Computed values

Within optB88-vdW, a 2D sheet of ordered SnS$_{0.5}$Se$_{1.5}$ (space group Pc) (2-layer slab) (remark: doubtful) is found to have an electron affinity (EA) of 5.35 eV.